Crystal & Space group & System & Theory & Remark & Result & observed \\
\hline
BaO$_4$ & P2/m & at the lattice parameters of SrO$_4$ & r2SCAN & - & mean distance to the nearest neighbour 1.604 Å; mean distance from the Ba site to its 10 nearest neighbours 2.601 Å & - \\
PtCo$_2$CuAl$_4$ & R$\bar{3}$m & - & EAM (force field) & without LO-TO splitting & highest zone-center phonon 291 cm⁻¹ & - \\
FeNi5 & Pmmm & +3.38% shear strain between [001] and [010] & EAM (force field) & - & energy relative to the unstrained cell 4.678 meV/atom; shear stress 4.016 GPa & - \\
C$_{11}$H$_8$BrN$_3$O & P$\bar{1}$ & pressurized to 3 GPa & rVV10 & doubtful & electron effective mass 2.43 electron masses & - \\
TaHf$_2$Cr$_4$Mo & Pmmm & - & MACE-MPA-0 (machine-learned potential) & without LO-TO splitting & highest zone-center phonon 214 cm⁻¹ & - \\
KFeSe$_2$ & C2/c & +0.75% biaxial strain parallel to (001) & PBEsol & - & volume 26.0 Å³ per atom & - \\
Zn$_2$LaSi$_2$ & P4/mmm & at the lattice parameters of Mg$_2$LaSi$_2$ & TASK & - & density of states within about 0.2 eV of the Fermi level 0.261 states/eV per atom & - \\
BaOsF6 & R-3m & at 10 GPa & r²SCAN+D3(BJ)-ATM & - & volume 13.0 Å³ per atom & - \\
CoAu$_2$SnIn & P3m1 & ferromagnetic (0001) sheets with alternating magnetization & PBEsol & - & density of states within about 0.4 eV of the Fermi level 0.704 states/eV per atom; largest spin moment on one atom 0.624 μB; energy relative to the ferromagnetic start -1.45 meV per Co atom & - \\
AgCdHgBSe4 & No. 82 & uniaxially strained by +3% along [100], zero transverse strain & HSE06 & - & mean distance to the nearest neighbour 2.318 Å; shortest distance from Cd to its first shell of neighbours 2.676 Å; longest distance from Cd to its first shell of neighbours 2.680 Å & - \\
B2 VRu & Pm$\bar{3}$m & input structure in space group P4/mmm & r2SCAN & - & calculated band gap 0.00 eV & band gap = 0 eV (CsCl type, a metal, no gap) \\
Cd$_2$Hg$_2$S$_3$Se & Pm & -2.25% biaxial strain parallel to (010) & PET-MAD-S 1.6 (machine-learned potential) & - & energy relative to the unstrained cell 6.181 meV/atom; mean in-plane stress, positive in tension -1.669 GPa & - \\
HfCo$_8$ & I4/mmm & - & r2SCAN & - & volume 11.8 Å³ per atom & - \\
PdCu & Pnma & - & AM05 & doubtful & density of states within about 0.4 eV of the Fermi level 0.753 states/eV per atom & - \\
LaLi2Au3 & P4/mmm & - & PBEsol & - & volume 18.2 Å³ per atom & - \\
TiCoIrAg & P4222 & - & PET-OMat-S (machine-learned potential) & - & volume 14.8 Å³ per atom & - \\